Computed values

Compound  Symmetry  Theory  Result
orthorhombic SrDy2CuO5  Pnma, No. 62  DFT (r2SCAN)  distance to the next valence band of its spin 0.00 eV
tetragonal Cs4Mn3Cl10  I4/mmm, No. 139  r2SCAN+U+rVV10  distance to the next valence band of its spin 0.00 eV
monoclinic K3LiPtO4  C2/c, No. 15  DFT (r2SCAN)  distance to the next valence band of its spin 0.15 eV
triclinic LiCmW2O8  P-1, No. 2  DFT (r2SCAN)  distance to the next valence band of its spin 0.25 eV
triclinic Ag14Mn2Te9  P-1, No. 2  r2SCAN+rVV10  distance to the next valence band of its spin 0.02 eV
RbAmO3  Pm-3m  DFT (r2SCAN)  distance to the next valence band of its spin 0.32 eV
orthorhombic BaNi2In8O15  Cmc2_1, No. 36  r2SCAN+U  distance to the next valence band of its spin 0.00 eV
monoclinic K3CeY2Se6  C2/m, No. 12  r2SCAN+rVV10  distance to the next valence band of its spin 1.49 eV; distance to the valence top of the other spin 1.45 eV
orthorhombic Rb2NiCrSe4  Fddd, No. 70  r2SCAN+rVV10  distance to the next valence band of its spin 0.00 eV
Rb3U2Ge2O11  P21/c  r2SCAN+U  distance to the next valence band of its spin 0.00 eV; distance to the valence top of the other spin 1.17 eV
monoclinic Cs2Co(CO3)2  C2/m, No. 12  r2SCAN+U+rVV10  distance to the next valence band of its spin 0.25 eV
orthorhombic iridium(VI) fluoride  -  r2SCAN+rVV10  distance to the next valence band of its spin 0.00 eV